Formula & Space group & Theory & Cu–S nearest-neighbor distance [Å] & Y–S nearest-neighbor distance [Å] & In–S nearest-neighbor distance [Å] \\
\hline
Y₂CuInS₄ & Cmcm, #63 & r2SCAN meta-GGA & 2.31 & 2.71 & 3.07 \\